Calculated properties

At the r2SCAN level, rhombohedral GdOF(0001) (top layer F, then Gd, from the bulk band edges) shows a conduction band minimum below the vacuum level of 1.77 eV.
At the r2SCAN level, monoclinic ZrSi₂O₆(110) (No. 15) (top layer O, then ZrO, from the bulk band edges) shows a conduction band minimum below the vacuum level of 1.84 eV.
According to HSE06, trigonal TbAl₃Cl₁₂(101̄0) (No. 151) (top layer 2 Cl, then 2 Cl (out of TbCl₂), 2 Al, 2 Cl, 2 Cl, 2 Cl and Tb₂Cl₆, from the bulk band edges) (remark: 4f levels left out) has a conduction band minimum below the vacuum level of 3.69 eV.
At the r²SCAN+U level, monoclinic Sc₂CrF₈(010) (No. 12) (top layer 2 F, then Sc₂CrF₄, from the bulk band edges) shows a conduction band minimum below the vacuum level of 2.90 eV.
According to r²SCAN+U, monoclinic BaMn₃(P₂O₇)₂(010) (No. 14) (top layer O (out of MnO₃), then PO, O, MnO₂ (out of MnO₃) and O, from the bulk band edges) has a conduction band minimum below the vacuum level of 3.42 eV.
At the HSE06 level, orthorhombic HgZnSe₂(110) (No. 33) (top layer HgSe, then HgSe, from the bulk band edges) shows a conduction band minimum below the vacuum level of 4.81 eV.
At the r2SCAN level, the (102) surface of AgCuPO4 (Pbca) (ending in AgO over half a plane of O, half a plane of O, P, Cu, PO and 2 O, from the bulk band edges) shows a conduction band minimum below the vacuum level of 5.73 eV.
According to HSE06, the (101̄) face of monoclinic UO₂(SeO₃) (No. 11) (top layer Se (out of O₂Se), then 2 O, 2 O (out of O₂Se) and O, from the bulk band edges) has a conduction band minimum below the vacuum level of 3.94 eV.
At the HSE06 level, monoclinic Mn(SeO₃)₂(001) (No. 14) (top layer a half layer of Mn, then O, from the bulk band edges) shows a conduction band minimum below the vacuum level of 5.88 eV.
At the HSE06 level, trigonal SrSbAsO₆(101̄1) (No. 149) (top layer O, then O and As, from the bulk band edges) shows a conduction band minimum below the vacuum level of 3.86 eV.
At the HSE06 level, triclinic WO₃(010) (No. 2) (top layer 2 O, then W₂O₃, from the bulk band edges) shows a conduction band minimum below the vacuum level of 5.88 eV. Measurements on WO3 (P21/c) find an electron affinity of 6.4 eV.
According to HSE06, orthorhombic NbVO₅(011) (No. 62) (top layer O, then a half layer of O and V, from the bulk band edges) has a conduction band minimum below the vacuum level of 6.69 eV.
According to HSE06, the (10-10) surface of 8H-ZnS (P63mc) (ending in half a plane of Zn2S2 over Zn3S3, from the bulk band edges) has a conduction band minimum below the vacuum level of 3.64 eV. When ZnS (cubic, F-43m) is measured, the electron affinity is 3.9 eV (298 K).
At the HSE06 level, orthorhombic Ba₃Al₂P₄(101) (No. 62) (top layer 2 Ba, then Ba, from the bulk band edges) shows a conduction band minimum below the vacuum level of 1.10 eV.
At the r2SCAN level, the (11-20) surface of Er3CuSnS7 (P63) (ending in half a plane of Cu2Sn2S2 over ErS2, from the bulk band edges) (remark: 4f levels left out) shows a conduction band minimum below the vacuum level of 4.22 eV.
According to HSE06, the (100) surface of Rb2PdH4 (P42/mnm) (ending in H over Rb2PdH2, from the bulk band edges) has a conduction band minimum below the vacuum level of 1.23 eV.
At the HSE06 level, triclinic AgSb₂F₁₂(001) (No. 2) (top layer F, then F and SbF, from the bulk band edges) (remark: The electron affinity lies outside the usual range, so it may be wrong) shows a conduction band minimum below the vacuum level of 8.61 eV.
At the r2SCAN level, hexagonal K₄P₂O₇(101̄0) (No. 194) (top layer a half layer of K, then 4 O, from the bulk band edges) shows a conduction band minimum below the vacuum level of -0.11 eV.
According to r2SCAN, monoclinic YSc₅N₆(111) (No. 12) (top layer Sc₂N₂, then Sc₂N₂, from the bulk band edges) has a conduction band minimum below the vacuum level of 3.48 eV.
According to r2SCAN, orthorhombic perovskite YbCrO₃(010) (top layer YbO, then O, from the bulk band edges) has a conduction band minimum below the vacuum level of 2.74 eV.
At the r²SCAN+rVV10 level, monoclinic Bi₂Se₃(101̄) (No. 11) (top layer Se, then Se and Bi, from the bulk band edges) shows a conduction band minimum below the vacuum level of 4.43 eV.
According to r2SCAN, the (111) surface of Ru2CrGe (Fm-3m) (ending in half a plane of Ge over Ru, from the bulk band edges) has a conduction band minimum below the vacuum level of 4.02 eV.
At the HSE06 level, cubic SnSiF₆(111) (No. 225) (top layer a half layer of Sn, then 3 F, from the bulk band edges) shows a conduction band minimum below the vacuum level of 1.90 eV.
At the HSE06 level, orthorhombic Sr₅Ge₂P₆(100) (No. 55) (top layer a half layer of Sr, then P, from the bulk band edges) shows a conduction band minimum below the vacuum level of 2.23 eV.
At the r2SCAN level, monoclinic SrNb₂O₆(001) (top layer 2 O, then Sr, from the bulk band edges) shows a conduction band minimum below the vacuum level of 3.33 eV.
At the HSE06 level, orthorhombic Ag₂GeS₃(110) (No. 36) (top layer GeS₂, then Ag, from the bulk band edges) shows a conduction band minimum below the vacuum level of 4.71 eV.
At the HSE06 level, Ruddlesden-Popper Sr₂MnO₄(100) (top layer Sr₂MnO₄, then Sr₂MnO₄, from the bulk band edges) shows a conduction band minimum below the vacuum level of 2.77 eV.
According to HSE06, trigonal Ba₃OS₂(101̄2) (No. 164) (top layer Ba, then S, from the bulk band edges) has a conduction band minimum below the vacuum level of 1.59 eV.
According to r²SCAN+rVV10, tetragonal Sr₅As₂OS(001) (No. 123) (top layer Sr, then As, from the bulk band edges) has a conduction band minimum below the vacuum level of 1.78 eV.
At the r2SCAN level, hexagonal NaY₃SiS₇(112̄0) (No. 173) (top layer a half layer of Na₂Si₂S₂, then 2 S, from the bulk band edges) shows a conduction band minimum below the vacuum level of 3.33 eV.
At the HSE06 level, the (110) surface of AgMg2GaSe4 (I-42m) (ending in AgGaSe2 over Se, from the bulk band edges) shows a conduction band minimum below the vacuum level of 4.05 eV.
At the HSE06 level, cubic LaNiSb(111) (No. 216) (top layer Sb, then Ni, from the bulk band edges) shows a conduction band minimum below the vacuum level of 4.69 eV.